When the etch step (*O)3SiBr + HCl(g) → (*O)2SiBrCl + *OH (HCl breaking the Si-O back bond) on hydroxylated α-cristobalite SiO<sub>2</sub>(101) (4.9 OH/nm², single silanols) (1.63 nm² surface cell) is calculated with r2SCAN+rVV10 (remark: charges from the smooth valence density), the total QTAIM charge of the gas-derived atoms at the transition state is -0.06 e and the total Bader charge of the gas-derived atoms in the adsorbed product state is -0.05 e.